{"formula": "HgInGaSe4", "sg": "C2", "xc": "r2SCAN", "mean distance from Ga to its 4 nearest neighbours [Å]": 2.424}
{"formula": "In5Ga3Al2Sb10", "sg": "Pm", "xc": "r2SCAN", "mean distance from Ga to its 4 nearest neighbours [Å]": 2.684, "mean distance from In to its 4 nearest neighbours [Å]": 2.812}
{"formula": "InGa2Al3P6", "sg": "Cm", "xc": "PBE", "mean distance from Ga to its 4 nearest neighbours [Å]": 2.383, "mean distance from In to its 4 nearest neighbours [Å]": 2.546}
{"formula": "AlGa3O6", "sg": "Cm", "xc": "PBEsol", "mean distance from Ga to its 4 nearest neighbours [Å]": 1.883, "mean distance from Al to its 4 nearest neighbours [Å]": 1.900}
{"formula": "In8AlGaAs10", "sg": "Pm", "xc": "PBEsol", "mean distance from Ga to its 4 nearest neighbours [Å]": 2.530, "mean distance from Al to its 4 nearest neighbours [Å]": 2.527}
{"formula": "Al3InGa2P3As3", "sg": "Cm", "xc": "PBEsol", "mean distance from Ga to its 4 nearest neighbours [Å]": 2.398, "mean distance from In to its 4 nearest neighbours [Å]": 2.561}
{"formula": "Ga5AlSb6", "sg": "Pm", "xc": "LDA", "mean distance from Ga to its 4 nearest neighbours [Å]": 2.625}
{"formula": "In2AlGaSb4", "sg": "Pm", "xc": "PBEsol", "mean distance from Ga to its 4 nearest neighbours [Å]": 2.674, "mean distance from Al to its 4 nearest neighbours [Å]": 2.687}
{"formula": "InGa2AlP2As2", "sg": "Pm", "xc": "PBE", "mean distance from Ga to its 4 nearest neighbours [Å]": 2.444, "mean distance from In to its 4 nearest neighbours [Å]": 2.595}
{"formula": "beta-AlGaO3", "sg": "C2/m", "xc": "PBE", "mean distance from Ga to its 4 nearest neighbours [Å]": 1.993, "mean distance from Al to its 4 nearest neighbours [Å]": 1.787}
{"formula": "AlGa7P7Sb", "sg": "Cm", "xc": "PBE", "mean distance from Ga to its 4 nearest neighbours [Å]": 2.423, "mean distance from Al to its 4 nearest neighbours [Å]": 2.435}
{"formula": "AlGa7As4Sb4", "sg": "Pm", "xc": "r2SCAN", "mean distance from Ga to its 4 nearest neighbours [Å]": 2.561, "mean distance from Al to its 4 nearest neighbours [Å]": 2.560}
{"formula": "InGaP2", "sg": "Cm", "xc": "PBE", "mean distance from Ga to its 4 nearest neighbours [Å]": 2.397, "mean distance from In to its 4 nearest neighbours [Å]": 2.569}
{"formula": "LuAlGa2O6", "sg": "Cm", "xc": "PBE", "mean distance from Ga to its 4 nearest neighbours [Å]": 1.879, "mean distance from Al to its 4 nearest neighbours [Å]": 1.952}
{"formula": "InAl2Ga3N6", "sg": "Cm", "xc": "PBE", "mean distance from Ga to its 4 nearest neighbours [Å]": 1.987, "mean distance from Al to its 4 nearest neighbours [Å]": 1.917}
{"formula": "Al3Ga2AsSb4", "sg": "Cm", "xc": "r2SCAN", "mean distance from Ga to its 4 nearest neighbours [Å]": 2.624, "mean distance from Al to its 4 nearest neighbours [Å]": 2.633}